Simulation summary

According to PBEsol on HSE06 geometries, substitutional vanadium on the zinc site in wurtzite zinc(II) oxide (space group P6<sub>3</sub>mc) (charge +1, spin 1, about C3v symmetry, nucleus: Zn with 4 O at 1.96 to 2.02 Å, 3.26 Å from the atom with the most spin, mean of 3 alike) has a C<sub>Q</sub>(⁶⁷Zn) of 10.4 MHz and a N↑ − N↓ in the atom's Voronoi cell of 0.005 electrons.